Computed values

## 4H-cadmium iodide, Te atom occupying an I lattice site (site 1 of 2), 1 in 16
DFT-HSE06 results
remark: doubtful
net spin magnetisation per cell: 1 Bohr magnetons

## BN (boron nitride) (space group P-6m2), atomically thin sheet, 2 layers
DFT-r2SCAN results
remark: doubtful
conduction band minimum below the vacuum level: 1.05 eV
experimental value: BN (cubic, F-43m): electron affinity = -0.3 eV

## BaCr2As2 (space group I4/mmm)
SevenNet-l3i5 (machine-learned potential) results
remark: not the ground state
cell volume per atom: 22.3 Å³ per atom

## NiClI (space group R3m), sheet, 2 layers
MS2 results
remark: doubtful
conduction band minimum below the vacuum level: 4.11 eV

## hexagonal dichromium nitride, C atom occupying a N lattice site (site 1 of 2), 1 in 9
DFT-PBEsol results
near-Fermi-level density of states (DOS, window half-width ≈ 0.4 eV): 1.040 states/eV per atom

## orthorhombic tin monosulfide (space group Pnma), (010)-oriented surface, 6.0 Å film
HSE06@PBE results
ionisation energy: 5.52 eV
experimental value: SnS (Pnma): ionisation energy = 4.71 eV (single crystal, 300 K, XPS)

## Sc2AlN3 (space group P-3m1)
DFT-PBE results
cell volume per atom: 10.5 Å³ per atom

## BaPb3 (space group R-3m)
PET-OMAD-S (machine-learned potential) results
cell volume per atom: 32.7 Å³ per atom

## Bi3TeSe2 (space group P3m1)
DFT-HSE06 results
calculated energy gap between occupied and unoccupied states: 0.000 eV

## RbMgBO3 (space group P63/mmc), Zn substituting for B, 1 in 6
PBEsol+D3(BJ) results
remark: doubtful: the moment doesn't fit the electron count, so bands are partly filled on this k-mesh
calculated largest eigenvalue gap in the neighborhood of the Fermi level: 3.664 eV
calculated energy gap between occupied and unoccupied states: 0.000 eV

## Sb2Te3 (antimony(III) telluride), P atom occupying a Te lattice site (3-fold site) in a sheet, 16.7% P
PBE+D3 results
remark: doubtful
work function Φ: 4.96 eV

## SrNi2Ge2 (space group I4/mmm), (100)-oriented surface, 8.3 Å film
DFT-PBEsol results
specific surface energy: 1.17 J/m2

## rhombohedral tungsten disulfide, atomically thin sheet, 2 layers
revTPSS results
hole effective mass (harmonic mean over directions): 0.964 m0

## V2CO2 (space group I-4m2), sheet, 1 layer
PBE+D3(BJ) results
mean nearest-neighbour distance: 1.819 angstrom
thickness between the outermost atoms: 4.214 angstrom
lattice constant a: 3.079 angstrom

## NbH (niobium monohydride) (space group I4/mmm), (001)-oriented surface, 7.9 Å film
DFT-PBEsol results
near-Fermi-level density of states (DOS, window half-width ≈ 0.2 eV): 0.806 states/eV per atom

## Nb5Sb4 (space group I4/m), neutral interstitial O atom, 27-atom cell, from the pure elements
DFT-PBE results
formation enthalpy: -2.51 eV